Calculated properties

Calculations on the band of the O-H stretch of weakly hydrogen-bonded OH bonded to Si (one mode per cell) at the reacting site before the step O-Ru(C5H5)* + H2O → O-Ru(OH)* + CpH (earlier: RuCp2 binds at O-H and loses Cp as CpH) on α-cristobalite SiO2(101) with 4.9 single silanols per nm² (1.6 nm² cell) with rev-vdW-DF2 yield a ⟨d⟩ of the stretching bonds of 0.981 Å.